{"compound": "SrCeN2", "space_group": "No. 129", "method": "DFT-HSE06", "calculated minimum direct energy gap [eV]": 0.98}
{"compound": "ScMgCu4Si4", "space_group": "No. 123", "system": "non-spin-polarized", "method": "DFT-r2SCAN", "formation enthalpy [eV atom⁻¹]": -0.30}
{"compound": "RbOH", "space_group": "Amm2", "method": "r2SCAN+rVV10", "ρ [g/cm^3]": 3.62, "signed distance to the hull of all other phases (positive above) [meV/atom]": 34, "cohesive energy [eV atom⁻¹]": 3.43, "measured": "RbOH (P21/m): density 3.203 g/cm³ (284 K)"}
{"compound": "NaLiHgS2", "space_group": "P3m1", "method": "DFT-r2SCAN", "total magnetic moment per atom [μB per atom]": 0.00}
{"compound": "GaAlB2O6", "space_group": "No. 15", "method": "DFT-r2SCAN", "ρ [g/cm^3]": 4.59, "signed distance to the hull of all other phases (positive above) [meV/atom]": 50, "cohesive energy [eV atom⁻¹]": 6.19}
{"compound": "SrTiF6", "space_group": "R-3", "method": "DFT-r2SCAN", "formation enthalpy [eV atom⁻¹]": -3.91}
{"compound": "LiVO(PO4)", "space_group": "No. 1", "method": "r2SCAN+U", "total magnetic moment per atom [μB per atom]": 0.00}
{"compound": "MgSn2F6", "space_group": "C2/c", "method": "DFT-PBE", "ρ [g/cm^3]": 3.22, "signed distance to the hull of all other phases (positive above) [meV/atom]": 15, "cohesive energy [eV atom⁻¹]": 4.31}